Simulation summary

According to GGA-PBEsol, Pd2SiGe2 (Cm, No. 8) has a ⟨dNN⟩ (Pd site, 4-fold coordination) of 2.508 Å. At the r²SCAN level, Sr2PdIn3 (Cm, No. 8) shows a ⟨dNN⟩ (Pd site, 4-fold coordination) of 2.800 Å. At the r²SCAN level, Ba4CuPdO6 (C2/m, No. 12) shows a ⟨dNN⟩ (Pd site, 4-fold coordination) of 2.083 Å.